Simulation summary

Q: What does PET-OMat-S+D3(BJ) (machine-learned potential) give for a neutral gallium-site vacancy (VGa) (site 3 of 4) in ordered GaSe0.75S0.25 in R3m (32-atom cell, chemical potentials of the pure elements)?
A: The E_form is 2.56 eV.

Q: What does vdW-DF-cx give for neutral copper at an interstitial site (Cu_{i}) in F12GeSnTl4 in P-3m1 (36-atom cell, chemical potentials of the pure elements) (remark: doubtful: it includes the strain energy of another functional's geometry)?
A: The E_form is 3.88 eV.

Q: What does DFT (LDA) give for a neutral Cd vacancy in CdZnO2 in P4/mmm (32-atom cell, from the pure elements) (remark: doubtful: it includes the strain energy of another functional's geometry)?
A: The E_form is 3.56 eV.

Q: What does r²SCAN+D3(BJ) give for a neutral gallium-site vacancy (VGa) in 3C-GaP (supercell size: 32 atoms, chemical potential limit: Ga-rich)?
A: The E_form is 4.88 eV.